Computed values

Q: What does r2SCAN give for a randomly substituted solid solution of GaPAs (As fraction 0.625) [P6_3mc, hexagonal]?
A: The enthalpy of formation is -0.46 eV/atom.

Q: What does r2SCAN give for Sn2La5O12 [C2/m, monoclinic]?
A: The enthalpy of formation is -3.03 eV/atom.

Task: estimate the r2SCAN+U result for Ni4MgO8 [R-3m, rhombohedral].
Answer: enthalpy of formation -1.19 eV/atom

Task: estimate the r2SCAN+rVV10 result for a randomly substituted solid solution of HgSTe (Te fraction 0.881) [P3_221, trigonal].
Answer: enthalpy of formation -0.15 eV/atom

Q: What does r2SCAN+rVV10 give for a random alloy of W0.85Pt0.15Se2 [P63/mmc] (remark: The cell didn't keep the structure that is given, since its atoms moved up to 1.4 Å from their sites, so its values are those of a distorted form)?
A: The enthalpy of formation is -0.47 eV/atom.

Task: estimate the r2SCAN result for CoCu2YBa2O7 [Pmmm, orthorhombic].
Answer: enthalpy of formation -2.15 eV/atom

Q: What does r2SCAN give for a randomly substituted solid solution of Ir0.746Pt0.254 [Fm-3m, cubic]?
A: The enthalpy of formation is 0.05 eV/atom.

Q: What does r2SCAN give for LaBN2 [P-1, triclinic]?
A: The enthalpy of formation is -1.56 eV/atom.

As measured, CdS (P63mc) has a formation enthalpy of -149.4 kJ/mol (hexagonal, 298 K).
Q: What does r2SCAN+rVV10 give for wurtzite CdS [P63mc]?
A: The enthalpy of formation is -0.79 eV/atom.

Q: What does r2SCAN+rVV10 give for a random alloy of Sn0.619W0.381S2 [P-3m1]?
A: The enthalpy of formation is -0.52 eV/atom.

Task: estimate the r2SCAN result for a randomly substituted solid solution of Zn0.633Sn0.367O [P6_3mc, hexagonal] (remark: The cell didn't keep the structure that is given, since its atoms moved up to 1.8 Å from their sites, the atoms of one kind of site moved 0.42 Å together and it was strained by 6%, so its values are those of a distorted form).
Answer: enthalpy of formation -1.39 eV/atom

Task: estimate the r2SCAN+rVV10 result for a randomly substituted solid solution of W0.65Zr0.35S2 [R3m, rhombohedral].
Answer: enthalpy of formation -1.07 eV/atom